Calculated properties

ThGaTe3 (No. 148) | r2SCAN+rVV10 | shear modulus G: 11 GPa | Young's modulus E: 29 GPa
Zr2Na4Si3O12 (No. 167) | DFT (r2SCAN) | shear modulus G: 62 GPa | Young's modulus E: 155 GPa
CoSbS3 (R-3) | DFT (r2SCAN) | shear modulus G: 18 GPa | Young's modulus E: 45 GPa
ZrHgO3 (No. 62) | DFT (r2SCAN) | shear modulus G: 65 GPa | Young's modulus E: 172 GPa
K2S3O6 (Pnma) | DFT (r2SCAN) | shear modulus G: 9 GPa | Young's modulus E: 22 GPa
ordered Sr0.5Ca1.5CdO3 (No. 12) | DFT (r2SCAN) | shear modulus G: 63 GPa | Young's modulus E: 161 GPa
AlCd2Pt5Si7 (No. 35) | DFT (r2SCAN) | shear modulus G: 45 GPa | Young's modulus E: 122 GPa
Bi2HgO4 (C2/m) | r2SCAN+rVV10 | shear modulus G: 20 GPa | Young's modulus E: 54 GPa
HfMo2O8 (P-31c) | r2SCAN+U | shear modulus G: 19 GPa | Young's modulus E: 44 GPa
MgAc2O4 (No. 139) | DFT (r2SCAN) | shear modulus G: 81 GPa | Young's modulus E: 204 GPa
PtLa2N2 (No. 139) | r2SCAN+rVV10 | shear modulus G: 59 GPa | Young's modulus E: 153 GPa
CuLuO2 (No. 194) | DFT (r2SCAN) | shear modulus G: 39 GPa | Young's modulus E: 108 GPa
GaCuBa (No. 194) | DFT (r2SCAN) | shear modulus G: 7 GPa | Young's modulus E: 19 GPa
NbAs (No. 59) | DFT (r2SCAN) | shear modulus G: 96 GPa | Young's modulus E: 243 GPa
W3Ta (No. 71) | DFT (r2SCAN) | shear modulus G: 131 GPa | Young's modulus E: 341 GPa
Mg2As2O7 (P21/c) | DFT (r2SCAN) | shear modulus G: 62 GPa | Young's modulus E: 153 GPa